optB88-vdW gives MoNb in Cmmm a DOS within ~0.2 eV of E$_{F}$ of 0.624 states/eV per atom and an average Fermi velocity of 7.619 10⁵ m/s.
r2SCAN predicts that TiHf$_{2}$C$_{3}$(10$\bar{1}$0) in P$\bar{3}$m1 (8.3 Å thick layer) has a DOS within ~0.2 eV of E$_{F}$ of 0.489 states/eV per atom.
LDA predicts that Al$_{3}$Cu$_{2}$(10$\bar{1}$0) in P$\bar{3}$m1 (14.4 Å thick layer) has a DOS within ~0.2 eV of E$_{F}$ of 0.335 states/eV per atom.
PBEsol predicts that WCoP(001) in Pnma (10.0 Å thick layer) has a DOS within ~0.2 eV of E$_{F}$ of 0.652 states/eV per atom.
LDA predicts that the (110) surface of Ta in Im-3m (11.7 Å film) has a DOS within ~0.2 eV of E$_{F}$ of 1.379 states/eV per atom.
PBEsol predicts that a (001) slab of CrB (thickness ≈ 7 Å, Fe substituted for the outermost Cr) has a DOS within ~0.2 eV of E$_{F}$ of 0.689 states/eV per atom, a spin polarization around the Fermi energy of -34.14 % and a highest spin moment of any atom of 1.982 Bohr magnetons.
PBEsol gives Al$_{3}$Ni$_{2}$Co(10$\bar{1}$0) in P$\bar{3}$m1 (7.0 Å thick layer) a DOS within ~0.2 eV of E$_{F}$ of 0.589 states/eV per atom.
rev-vdW-DF2 gives a (110) slab of Tc$_{2}$NbTa (thickness ≈ 9 Å, Hf substituted for the outermost Ta) (remark: doubtful) a DOS within ~0.2 eV of E$_{F}$ of 0.894 states/eV per atom.
r2SCAN+rVV10 gives Ti$_{5}$ZrN$_{6}$(100) in C2/m (19.2 Å thick layer) a DOS within ~0.2 eV of E$_{F}$ of 0.430 states/eV per atom.
PBEsol predicts that NiCoSi$_{4}$(100) in Pmmn (3.8 Å thick layer) has a DOS within ~0.2 eV of E$_{F}$ of 0.436 states/eV per atom.
PBEsol gives Co$_{3}$B(010) in Pnma (9.8 Å thick layer) a DOS within ~0.2 eV of E$_{F}$ of 1.147 states/eV per atom, a spin polarization around the Fermi energy of -59.33 % and a highest spin moment of any atom of 1.363 Bohr magnetons.
rev-vdW-DF2 predicts that C54 TiGe$_{2}$(100) (5.0 Å thick layer) has a DOS within ~0.2 eV of E$_{F}$ of 0.748 states/eV per atom.
PBEsol gives a (100) slab of AlMnGe (~8 Å thick) a DOS within ~0.2 eV of E$_{F}$ of 0.650 states/eV per atom, a spin polarization around the Fermi energy of -12.21 % and a highest spin moment of any atom of 2.541 Bohr magnetons.
PBE gives rock-salt NiO(001) (12.6 Å thick layer) (remark: not the ground state) a DOS within ~0.2 eV of E$_{F}$ of 0.756 states/eV per atom, a spin polarization around the Fermi energy of -8.78 % and a highest spin moment of any atom of 1.373 Bohr magnetons.
PBE gives PdPtSi$_{2}$(100) in Pmn2$_{1}$ (7.1 Å thick layer) a DOS within ~0.2 eV of E$_{F}$ of 0.382 states/eV per atom.
LDA predicts that Au(111) (11.7 Å thick layer) has a DOS within ~0.2 eV of E$_{F}$ of 0.304 states/eV per atom.
PBEsol gives a (100) film of ThCu2Ge2 (about 8 Å thick (on the ordered crystal's own axes)) a DOS within ~0.2 eV of E$_{F}$ of 0.504 states/eV per atom.
r2SCAN gives NiPdSi$_{2}$(010) in Pmn2$_{1}$ (10.7 Å thick layer) a DOS within ~0.2 eV of E$_{F}$ of 0.301 states/eV per atom.
PBEsol predicts that Al$_{4}$ZnNi in I422 has a DOS within ~0.2 eV of E$_{F}$ of 0.353 states/eV per atom.
r2SCAN predicts that Hg$_{2}$Mg(001) in C2/m (6.8 Å thick layer) has a DOS within ~0.2 eV of E$_{F}$ of 0.374 states/eV per atom.
PBEsol gives CuNiRu$_{2}$(11$\bar{2}$0) in R$\bar{3}$m (3.9 Å thick layer) a DOS within ~0.2 eV of E$_{F}$ of 1.706 states/eV per atom.
LDA gives Al(110) (9.9 Å thick layer) a DOS within ~0.2 eV of E$_{F}$ of 0.517 states/eV per atom.
PBEsol gives WVN$_{2}$(100) in Imm2 (5.6 Å thick layer) a DOS within ~0.2 eV of E$_{F}$ of 0.682 states/eV per atom.
LDA gives VTiN$_{2}$(110) in P4/mmm (6.2 Å thick layer) a DOS within ~0.2 eV of E$_{F}$ of 0.659 states/eV per atom, a spin polarization around the Fermi energy of 19.43 % and a highest spin moment of any atom of 0.519 Bohr magnetons.